Calculated properties

HSE06 run on BaCu2Te2 (No. 62), (010) slab, film thickness 4.4 Å finished: surface energy per unit area = 0.36 J/m²
PET-OMat-S (machine-learned potential) run on Pb4Hf3TiO12 (Pm), Sn substituting for Pb (site 3 of 3), 1 in 8 finished: substitutional energy = 0.11 eV
HSE06 run on TiAuCuIn (No. 216) finished: N(E) within ~0.2 eV of EF = 0.412 states/eV per atom, mean carrier speed at the Fermi energy = 5.016 10⁵ m/s
TPSSh run on InGa2AlAs4 (No. 25) finished: calculated largest energy gap near the Fermi level = 1.079 eV, calculated gap between the highest occupied and lowest unoccupied levels = 1.079 eV
r2SCAN run on TiNb3C2As2 (No. 156), (11-20) slab, film thickness 8.2 Å finished: surface energy per unit area = 2.38 J/m²
PBEsol+DMFT run on V4AuC2S (No. 187) finished: max. long-lived d moment (PM state) = 0.196 μ_B, maximum instantaneous local moment of a d shell = 1.805 μ_B, quasiparticle mass renormalisation = 1.217
PBEsol run on Ag2Pt3Cu3 (No. 166) finished: calculated bandgap = 0.00 eV
HISS run on LaZrNi2Ge2 (P-3m1), (11-20) surface, 8.3 Å film finished: calculated bandgap = 0.00 eV
PBEsol run on WPt5Zn4 (No. 123), (110) slab, film thickness 7.9 Å finished: work function = 4.89 eV
optB88-vdW run on LaPtInGa2 (No. 129), neutral missing lanthanum atom (v_La), 30-atom supercell finished: N(E) within ~0.4 eV of EF = 0.490 states/eV per atom
PBEsol run on WCu4Al3, slab model of the (110) surface, approximately 8 Å thick, with Ir on the outermost Al sites finished: work function = 4.91 eV
HSE06 run on Lu2TlF7 (No. 65), (100) slab, film thickness 10.3 Å finished: ionization potential = 8.53 eV